CsLiTa2O6 (space group Fm-3m) by DFT (PBE) → wavenumber of the lowest-lying optical phonon at the Brillouin zone centre (negative if imaginary) -216.3 1/cm